LaAuS<sub>2</sub> in #12 by r2SCAN (remark: doubtful) => hole mass (harmonic mean over directions) 1.033 m_e
ordered Zr<sub>0.5</sub>Ti<sub>0.5</sub>Si<sub>2</sub> in #38 by TM => energy of formation -0.76 eV/atom
chalcopyrite magnesium silicon arsenide, +3% biaxial strain in the (001) plane by LDA => energy relative to the unstrained cell 7.631 meV/atom, mean in-plane stress, positive in tension 1.739 GPa
Mg<sub>2</sub>PtZn in #225 by r2SCAN => density of states within about 0.2 eV of the Fermi level 0.280 states/eV per atom, mean Fermi velocity 11.54 10⁵ m/s, Drude plasma energy (mean over directions) 7.912 eV, resistivity times mean free path, ρλ (mean over directions) 9.437 10⁻¹⁶ Ω m²
KLa<sub>2</sub>TaS<sub>4</sub>O<sub>2</sub> in #2 by MACE-MPA-0 (machine-learned potential) => bulk modulus 50 GPa
Ir<sub>2</sub>SnPb<sub>3</sub> in #224, +1.5% shear strain between [001] and [110] by r2SCAN => energy relative to the unstrained cell 0.116 meV/atom, shear stress 0.213 GPa
ordered In<sub>0.25</sub>Ga<sub>0.75</sub>P in #38 by PBEsol => volume 22.6 Å³/atom
ZnPbPAs in R3m by LDA => volume 23.7 Å³/atom
corundum-type gallia, -1.2% biaxial strain in the (10-10) plane by r2SCAN => lattice constant c 13.28 Å, density 6.549 g/cm³, mean distance to the nearest neighbour 1.910 Å, shortest distance from O to its first shell of neighbours 1.906 Å, longest distance from O to its first shell of neighbours 2.085 Å, strain normal to the (10-10) plane 1.003 %; vs lab value: unstrained Ga2O3 (corundum type, R-3c): a = 4.98, c = 13.49 Å; unstrained Ga2O3 (α, R-3c): density 6.4 g/cm³
SrAuSb in P63/mmc by PBEsol (remark: without LO-TO splitting) => top optical phonon 156 cm-1
Sc<sub>6</sub>Ir<sub>3</sub>Cu<sub>2</sub>Ag in #71 by LDA => calculated band gap 0.00 eV
InAu<sub>2</sub>AsS<sub>4</sub> in #1, at 4 GPa by HSE06 => calculated band gap 1.05 eV
NbNS in #14 by r2SCAN+D3(BJ)-ATM => density of states within about 0.4 eV of the Fermi level 0.345 states/eV per atom
B2 nickel monoaluminide in #221, +1.5% shear strain between [110] and [001] by LAK => density of states within about 0.2 eV of the Fermi level 0.435 states/eV per atom, mean Fermi velocity 6.693 10⁵ m/s, energy relative to the unstrained cell 1.177 meV/atom, shear stress 2.074 GPa
AuAlI<sub>4</sub> in #82 by LDA+U (remark: doubtful) => hole mass (harmonic mean over directions) 1.033 m_e
AlGa<sub>3</sub>CO<sub>4</sub> in #9 by r2SCAN+D4 (remark: doubtful: it includes the strain energy of another functional's geometry) => energy of formation -1.79 eV/atom
ordered Ba<sub>0.5</sub>Sr<sub>0.5</sub>PdAl<sub>2</sub> in #38 by PET-OMAD-S (machine-learned potential) (remark: without LO-TO splitting) => top optical phonon 312 cm-1
SrCa<sub>5</sub>O<sub>6</sub> in #12, -1.5% biaxial strain in the (001) plane by PBEsol (remark: without LO-TO splitting) => top optical phonon 482 cm-1
Cd<sub>4</sub>BeSeTe<sub>4</sub> in #119 by PBEsol (remark: doubtful) => mean electronic relative permittivity 8.552, long-wavelength refractive index (mean over directions) 2.924
Y2Co2Te in P-6m2 by r2SCAN (remark: doubtful) => energy of formation -0.76 eV/atom
Ba<sub>2</sub>LaNbO<sub>6</sub> in #148, +1.6% biaxial strain in the (0001) plane, other dimensions held by GAM => calculated smallest direct gap 3.198 eV
ZrNbCSi in #164, on the lattice of ZrNbCGe by LDA => density of states within about 0.2 eV of the Fermi level 0.388 states/eV per atom
BeHg3S2Se2 in Fmm2, +2% biaxial strain in the (001) plane by PBEsol => volume 23.7 Å³/atom
Li2AcAlTe2SeS in Cm by HSE06 => calculated band gap 2.66 eV